Calculated properties

Ra$_{2}$SrF$_{6}$ in Immm / r²SCAN with spin–orbit coupling / VB spin splitting: 0.00 meV / k-linear spin-splitting coefficient of the valence band: 0.00 eV Å / conduction band spin-splitting energy: 0.00 meV / spin-splitting parameter α of the conduction band: 0.00 eV Å